Computed values

[HSE06 hybrid DFT] GaAs, vacant As site complexed with a N-on-As substitution, net spin moment: 0 μB for charge +3, 1 μB for charge +2 (remark: one charge is never the lowest (negative U); such energies were too low in their lab check): vertical photoluminescence energy for electron capture at charge +3 = 0.75 eV, vertical optical transition energy for hole ionization at q = +3 = 0.61 eV
[DD-r²SCAN] monoclinic HfO2 (P2_1/c, monoclinic), N at an interstitial site complexed with a Ti-on-Hf substitution, net magnetization 0 μB (q = +1), 1 μB (q = 0), metastable geometry for q = 0 (remark: one charge is never the lowest (negative U); the host also self-traps holes; such values missed their lab check): vertical PL energy, valence band hole captured by the defect at q = 0 = 2.90 eV, vertical optical transition energy for hole ionization at q = +1 = 4.88 eV
[HSE06 hybrid DFT] AlN, Os-on-Al substitution, net spin moment: 1 μB for charge 0, 2 μB for charge -1 (remark: such energies were too low in their lab check): vertical photoluminescence energy for electron capture at charge 0 = 1.05 eV, vertical photoionization energy for electron emission from charge state -1 = 2.46 eV, vertical PL energy, valence band hole captured by the defect at q = -1 = 3.13 eV, vertical optical transition energy for hole ionization at q = 0 = 4.54 eV
[HISS] HfZrO4 (Pc), vacancy of O next to a vacancy of Zr, on the O site with 1 Hf + 2 Zr neighbours at a mean 2.11 Å, net spin 1 μB at charge -1 and 0 μB at charge -2 (remark: one charge is never the lowest (negative U); the host also self-traps holes; such values missed their lab check): vertical PL energy, valence band hole captured by the defect at q = -2 = 0.42 eV, vertical optical transition energy for hole ionization at q = -1 = 3.56 eV